Calculated properties

Crystal & Case & Method & Remark & Result \\
\hline
In2O3 in the Ia-3 structure with 3.12% substitution of In by P (9.5×10²⁰ cm⁻³) & periodic array of neutral dopants, site beside 6 O, at the undoped r2SCAN lattice, site symmetry 2, no spin-orbit coupling & DFT (r2SCAN) & not checked against measurements & calculated mean energy of the impurity band in the gap (above the valence band edge) 0.17 eV; calculated bottom of the impurity band in the gap (above the valence band edge) 0.02 eV; calculated top of the impurity band in the gap (above the valence band edge) 0.34 eV; filling of the impurity band in the gap 100 %; share on P of the impurity band in the gap 0.0 %; share on P's neighbors of the impurity band in the gap 35 % \\
MgZnO2 (Pmc21) with Sb on 3.12% of the Zn sites (6.6×10²⁰ cm⁻³) & ordered alloy, periodic array of neutral dopants, at the undoped r2SCAN lattice, site symmetry m, no spin-orbit coupling & TASK on r²SCAN geometries & not checked against measurements; another form is close in energy, and other methods may prefer it & calculated mean energy of the impurity band in the gap (above the valence band edge) 1.37 eV; calculated bottom of the impurity band in the gap (above the valence band edge) 1.31 eV; calculated top of the impurity band in the gap (above the valence band edge) 1.39 eV; filling of the impurity band in the gap 100 %; share on Sb of the impurity band in the gap 30 %; share on Sb's neighbors of the impurity band in the gap 59 % \\
ZnO (P63mc) with P on 6.25% of the Zn sites (2.6×10²¹ cm⁻³) & periodic array of neutral dopants, at the undoped r2SCAN lattice, site symmetry m, no spin-orbit coupling & DFT (r2SCAN) & not checked against measurements & calculated mean energy of the impurity band in the gap (above the valence band edge) 0.09 eV; calculated bottom of the impurity band in the gap (above the valence band edge) -0.10 eV; calculated top of the impurity band in the gap (above the valence band edge) 0.19 eV; filling of the impurity band in the gap 100 %; share on P of the impurity band in the gap 25 %; share on P's neighbors of the impurity band in the gap 44 % \\
heavily doped SiGe (F-43m) with 1.56% substitution of Si by Se ([Se] = 3.7×10²⁰ cm⁻³) & ordered alloy, periodic array of neutral dopants, at the undoped r2SCAN lattice, site symmetry -43m, no spin-orbit coupling & TASK on r²SCAN geometries & not checked against measurements; its carriers are neither clearly free nor bound & calculated mean energy of the impurity band in the gap (above the valence band edge) 0.88 eV; calculated bottom of the impurity band in the gap (above the valence band edge) 0.50 eV; calculated top of the impurity band in the gap (above the valence band edge) 1.01 eV; filling of the impurity band in the gap 98 %; share on Se of the impurity band in the gap 12 %; share on Se's neighbors of the impurity band in the gap 44 % \\
GaN (P63mc) with Bi on 1.39% of the N sites (6.1×10²⁰ cm⁻³) & periodic array of neutral dopants, at the undoped r2SCAN lattice, no spin-orbit coupling & LAK on r²SCAN geometries & not checked against measurements & calculated mean energy of the impurity band in the gap (above the valence band edge) 1.02 eV; calculated bottom of the impurity band in the gap (above the valence band edge) 0.91 eV; calculated top of the impurity band in the gap (above the valence band edge) 1.12 eV; filling of the impurity band in the gap 100 %; share on Bi of the impurity band in the gap 34 %; share on Bi's neighbors of the impurity band in the gap 19 % \\
SiGe (F-43m) with Cd on 1.56% of the Ge sites (3.7×10²⁰ cm⁻³) & ordered alloy, periodic array of neutral dopants, at the undoped r2SCAN lattice, no spin-orbit coupling & DFT (r2SCAN) & not checked against measurements; its carriers are neither clearly free nor bound; the valence band edge is ill-defined & calculated mean energy of the impurity band in the gap (above the valence band edge) 0.11 eV; calculated bottom of the impurity band in the gap (above the valence band edge) 0.02 eV; calculated top of the impurity band in the gap (above the valence band edge) 0.27 eV; filling of the impurity band in the gap 31 %; share on Cd of the impurity band in the gap 12 %; share on Cd's neighbors of the impurity band in the gap 20 % \\
Fd-3m Ge_(1−x)O_x with x = 0.781% (3.4×10²⁰ substitutional O atoms per cm³) & periodic array of neutral dopants, at the undoped r2SCAN lattice, site symmetry mm2, no spin-orbit coupling, conduction band edge taken at L & TASK on r²SCAN geometries & not checked against measurements; another form is close in energy, and other methods may prefer it; its carriers are neither clearly free nor bound; the valence band edge is ill-defined & calculated mean energy of the impurity band in the gap (above the valence band edge) 0.21 eV; calculated bottom of the impurity band in the gap (above the valence band edge) -0.04 eV; calculated top of the impurity band in the gap (above the valence band edge) 0.46 eV; filling of the impurity band in the gap 3 %; share on O of the impurity band in the gap 3 %; share on O's neighbors of the impurity band in the gap 37 % \\